First-principles data

Within TASK, Al-on-Hf substitutional defect near the amorphous HfO$_{2}$/amorphous Al$_{2}$O$_{3}$ heterointerface (1.1 Å deep in the a-HfO$_{2}$ layer measured from interface 2, bonded to 6 O) (remark: one site in one model; a metastable level in HSE06; the glass itself may hold the carrier; the same calculation in HSE06 missed its lab check) is found to have a 0/-1 trap level above the valence band edge of amorphous HfO$_{2}$ of 0.42 eV.